Calculated properties

monoclinic Au₅Ge₂Sb₂ in C2/m, 121Sb Mössbauer spectroscopy by r2SCAN => isomer shift against InSb (Sb) -2.43 mm/s, quadrupole coupling (Sb) -4.90 mm/s, field gradient Vzz (Sb) 11.2 ×10²¹ V/m², field gradient's asymmetry (Sb) 0.15